Calculated properties

DFT-r2SCAN gives ZrMnFe (Imma) a Drude plasma frequency of 3.27 eV, a root-mean-square Fermi velocity of 2.85 ×10⁵ m/s, an electrical resistivity times electron MFP of 14.8 ×10⁻¹⁶ Ω m², a plasma frequency along the direction where it is lowest of 3.13 eV, an ωp,max of 3.34 eV and a ρλ product along the best axis of 14.0 ×10⁻¹⁶ Ω m².
DFT-r2SCAN gives Y2In5Ge (Pmmm) a Drude plasma frequency of 5.47 eV, a root-mean-square Fermi velocity of 8.44 ×10⁵ m/s, an electrical resistivity times electron MFP of 15.2 ×10⁻¹⁶ Ω m², a plasma frequency along the direction where it is lowest of 5.20 eV, an ωp,max of 5.68 eV and a ρλ product along the best axis of 13.7 ×10⁻¹⁶ Ω m².
DFT-r2SCAN predicts that TiCrSb (Pnma) has a Drude plasma frequency of 1.26 eV, a root-mean-square Fermi velocity of 2.14 ×10⁵ m/s, an electrical resistivity times electron MFP of 70.6 ×10⁻¹⁶ Ω m², a plasma frequency along the direction where it is lowest of 0.67 eV, an ωp,max of 1.54 eV and a ρλ product along the best axis of 47.4 ×10⁻¹⁶ Ω m².
DFT-r2SCAN gives Co4Ni8Pt (C2/m) a Drude plasma frequency of 5.24 eV, a root-mean-square Fermi velocity of 3.47 ×10⁵ m/s, an electrical resistivity times electron MFP of 9.77 ×10⁻¹⁶ Ω m², a plasma frequency along the direction where it is lowest of 5.02 eV, an ωp,max of 5.51 eV and a ρλ product along the best axis of 9.06 ×10⁻¹⁶ Ω m².